1. ordered Sc$_{0.125}$Al$_{0.875}$N [Cm], substitutional H impurity at the N site, ordered alloy, 4b site with 3 Al and 1 Sc nearest neighbors at an average distance of 1.91 Å: r2SCAN local magnetic moment on the H atom in charge state -1, within its PAW sphere 0.00 Bohr magnetons